Task: estimate the r²SCAN+rVV10 result for Ag₂CdGeSe₂Te₂ (C2).
Answer: mass density 5.92 g/cc, E_hull (compound itself excluded from the hull) 34 meV atom⁻¹ and E_coh per atom 3.01 eV atom⁻¹

Q: What does r²SCAN+U+rVV10 give for Mn₃O₁₂Se₄ (P1̄)?
A: The mass density is 4.22 g/cc and the E_hull (compound itself excluded from the hull) is 42 meV atom⁻¹.

Task: estimate the DFT (r2SCAN) result for Pt2SnSb3 (Pm).
Answer: mass density 10.22 g/cc, E_hull (compound itself excluded from the hull) -3 meV atom⁻¹, E_coh per atom 4.23 eV atom⁻¹ and total DOS at the Fermi energy 0.23 per eV per atom

Task: estimate the r²SCAN+U result for Ca2FeAlO5 (Ima2).
Answer: mass density 3.73 g/cc and E_hull (compound itself excluded from the hull) -1 meV atom⁻¹
When it is measured, the density is 3.73 g/cm³ (brownmillerite).